Computed values

According to band alignment (HSE06, as a correction to r2SCAN+rVV10), the (001) surface plane of Ba2HgO2Cl2 (space group C2/m) has a limiting barrier from GaAs by HSE06 of 1.17 eV, a barrier for holes from GaAs by HSE06 at the most stable face of 1.17 eV and a barrier for electrons from GaAs by HSE06 at the most stable face of 2.44 eV.

At the r2SCAN+rVV10 level, La2CuTe4 (space group P21) shows a net magnetic moment of 0.00 μB per atom.

At the r2SCAN level, the (111) surface plane of Ag3SbO4 (space group P4122) shows a surface energy of 0.73 J/m².

According to HSE06, Ca2SnO4 (space group Pbca) has a calculated band gap of 4.78 eV. Experimentally, Ca2SnO4 (Pbam) has a band gap of 5.05 eV.

According to the study of a defect (r2SCAN, against HSE06's band edges, with one trapped carrier's self-interaction removed), Al on Si's site in 6H-SiC (space group P63mc) has a defect's formation energy in mid-gap, under the growth that favours it of 0.73 eV.

According to RPBE, the (100) surface plane of gersdorffite (NiAsS) (space group P213) has an adsorption energy of N by RPBE of 1.95 eV.

At the r2SCAN level, Pt3Bi2S2 (space group I213) shows a density of 11.56 g/cm³, an energy above competing phases of 51 meV/atom, a cohesive energy of 4.31 eV/atom and a states at Fermi level of 0.19 per eV per atom.

According to r2SCANh, Mg15BeSn16O48 (space group R3) has a formation energy of -2.29 eV per atom.

At the r2SCAN level, Th2Mn12P7 (space group P-6) shows a shear modulus of 77 GPa and a Young's modulus of 182 GPa.

At the r2SCAN+rVV10 level, the (100) surface plane of Ba2InO3F (space group P4/nmm) (atoms: as cut) shows a semilocal ionisation energy of 3.91 eV and a semilocal electron affinity of 1.05 eV.

According to HSE06, LiZr2(AsO4)3 (space group R-3c) has a calculated band gap of 5.87 eV.

At the r2SCAN+rVV10 level, the (010) surface of Na3NbO4 (space group C2/m) shows a surface energy of 0.93 J/m².